Compound; System; Method; Length of the new silicon–hydrogen bond in the reaction product [angstrom]
Si(111) with a single hydrogen atom chemisorbed on each first-layer silicon atom; etch step (*Si)GeH2(OH) → *SiH + GeH(OH)(g) (GeH(OH) leaving), in-plane cell area of 1.15 nm²; r²SCAN+rVV10; 1.50